{"formula": "SnSi5", "sg": "I-4m2", "xc": "PBE", "elastic constant C13 [GPa]": 49.37, "elastic constant C33 [GPa]": 128.6, "elastic constant C44 [GPa]": 60.41}
{"formula": "Pt2GeSi", "sg": "Pmn21", "xc": "SCAN", "calculated band gap [eV]": 0.00}
{"formula": "KLaHf2O6", "sg": "Amm2", "xc": "SCAN", "remark": "doubtful: it includes the strain energy of another functional's geometry", "energy of formation [eV/atom]": -3.66}
{"formula": "ZrTi3Se8", "sg": "C222", "xc": "GFN1-xTB (tight binding)", "lowest optical phonon at the zone centre (negative if imaginary) [cm⁻¹]": -62.89}